{"compound": "AlN", "space_group": "P63mc", "system": "ordered alloy with Cd on 1 of 8 Al sites, wurtzite structure, neutral Al7CdN8 cell of symmetry P3m1", "method": "RPBE", "average lattice parameter a referred to the host unit cell [Å]": 3.200, "average lattice constant ⟨c⟩ in terms of the host cell [Å]": 5.176}